DFT results

α-Al2O3 [R-3c], N on O's site next to Zr on Al's site, charge -1, spin 1/2, about C1 symmetry, nucleus: Al with 6 O at 1.84 to 2.00 Å, 3.47 Å from the atom with the most spin by HSE (remark: the isotropic part lacks core polarization) → smallest-magnitude principal value of the ²⁷Al hyperfine tensor 23.7 MHz, intermediate-magnitude principal value of the ²⁷Al hyperfine tensor 24.1 MHz, largest-magnitude principal value of the ²⁷Al hyperfine tensor 28.0 MHz